formula; space group; system; expt.; method; remark; total (electronic + ionic) dielectric constant
Mg3Sc2O6; No. 160; -; -; DFT-PBEsol; -; 14.3
CsNaOsO4; No. 82; (100) in-plane biaxial strain of -0.5%; -; DFT-PBEsol; doubtful; 4.9
AgAl3As2Te2; P-4m2; -0.8% biaxial strain in the (100) plane; -; DFT-PBEsol; doubtful; 11.3
ZnS; P3m1; +1.8% shear strain between [0001] and [1-100]; unstrained ZnS (phase not stated): static permittivity = 8.7; DFT-r2SCAN; -; 8.5
LaYV2O8; No. 119; 6 GPa; -; DFT-PBEsol; -; 11.3
Zn3Al2S5Se; R3; -1% biaxial strain in the (0001) plane; -; DFT-PBEsol; -; 8.7
monoclinic Cu2SiS3; No. 9; +3% biaxial strain in (001), no Poisson relaxation; -; DFT-PBEsol; doubtful; 11.6
Ba3SnS4; No. 25; 8 GPa; -; DFT-r2SCAN; -; 15.2
BaCaLi2P2; No. 164; -; -; DFT-PBEsol; doubtful; 28.2
BaAlGaTe4; No. 111; -; -; DFT-PBEsol; doubtful; 11.8
HfO2; Pca21; -; HfO2 (orthorhombic ferroelectric, Pca21): static permittivity = 30 (approximate value, polycrystalline film); DFT-r2SCAN; -; 21.6
MgLi2SnTe4; No. 82; -; -; DFT-PBEsol; -; 9.2